DFT results

C₁₈H₈B₂N₄O₄ [No. 2] by r2SCAN+rVV10 → mean Bader charge (C) 0.35 e, mean Bader charge (H) 0.10 e, mean Bader charge (B) 1.54 e, mean Bader charge (O) -1.36 e, mean Bader charge (N) -1.18 e
LaY3Au4 [R-3m] by r²SCAN → mean Bader charge (La) 1.47 e, mean Bader charge (Y) 1.73 e, mean Bader charge (Au) -1.67 e
CdCl2-type NiI2 [R-3m] by r2SCAN+U+rVV10 → mean Bader charge (Ni) 0.77 e, mean Bader charge (I) -0.39 e
LaRhSi [No. 129] by r²SCAN → mean Bader charge (La) 1.25 e, mean Bader charge (Rh) -0.98 e, mean Bader charge (Si) -0.27 e
Na2MgSn2Se6 [C2/m] by r2SCAN+rVV10 → mean Bader charge (Na) 0.86 e, mean Bader charge (Mg) 1.68 e, mean Bader charge (Sn) 1.43 e, mean Bader charge (Se) -1.04 e
LiBaNpN₃ [No. 63] by r²SCAN → mean Bader charge (Li) 0.84 e, mean Bader charge (Ba) 1.44 e, mean Bader charge (Np) 2.24 e, mean Bader charge (N) -1.51 e
Cs₂ThI₄Br₂ [No. 12] by r2SCAN+rVV10 → mean Bader charge (Cs) 0.85 e, mean Bader charge (Th) 2.31 e, mean Bader charge (I) -0.66 e, mean Bader charge (Br) -0.69 e
BiSn₃Se₆ [No. 11] by r2SCAN+rVV10 → mean Bader charge (Bi) 1.04 e, mean Bader charge (Sn) 1.14 e, mean Bader charge (Se) -0.74 e